Q: What does r²SCAN+rVV10 give for the reaction GeH3SiH3(g) → GeH2SiH3* + H* (dissociative adsorption) at the two atoms of one dimer (bare Si and bare Si) on otherwise Cl-terminated Si(001)-(2×1) (cell area 2.36 nm²)?
A: The final-state Ge–Si bond length (new bond) is 2.40 Å and the final-state H–Si bond length (new bond) is 1.49 Å.